DFT results

formula	system	functional	remark	harmonic wavenumber [cm-1]	harmonic band position after H → D exchange [cm-1]
α-cristobalite SiO2(101) slab bearing 4.9 single silanols (≡Si-OH) per square nanometer of surface	band of the skeletal bend at Mo bonded to three N and O (mixed with the Mo-N stretch of N bonded to C and Mo; skeletal bend at C bonded to three C and N; the higher in wavenumber of 2 such; one mode per cell) at the reacting site after the step O-H* + Mo(NtBu)2(NMe2)2 → O-Mo(NtBu)2(NMe2)* + HNMe2, 1.6 nm² cell	r²SCAN+rVV10	such values missed their lab check in r2SCAN+rVV10; the product may have lower forms	641	604